Simulation summary

With ωB97X-D3(BJ), we obtain for the pre-reaction complex of the gas-phase protolysis SnCl₄ + (CH₃)₂NNH₂ → Sn(CH₃N(CH₃)NH)Cl₃ + HCl (total electron spin 0) a Sn–Cl distance (bond broken in the reaction) of 2.33 angstrom, a Mayer bond order of the reaction's scissile Sn–Cl bond of 0.91, a H–N distance (bond broken in the reaction) of 1.02 angstrom, a Mayer bond order of the reaction's scissile H–N bond of 0.97, a d(Sn–N) for the bond formed by the reaction of 2.34 angstrom and a Mayer bond order of the Sn–N bond formed in the reaction of 0.51.